Simulation summary

Task: estimate the r2SCANh result for KLu₃O₅ (potassium lutetium oxide) in Pmn2₁, No. 31.
Answer: formation energy -3.41 eV/atom